formula; space group; theory; Mn 3d orbital occupancy per atom; DOS-weighted average of E − E_VBM over occupied Mn 3d states [eV]; O 2p orbital occupancy per atom; DOS-weighted average of E − E_VBM over occupied O 2p states [eV]; H 1s orbital occupancy per atom; DOS-weighted average of E − E_VBM over occupied H 1s states [eV]
MnF3·3H2O; P21/c; r²SCAN+U+rVV10; 4.8; -3.88; 5.1; -4.59; 0.3; -7.71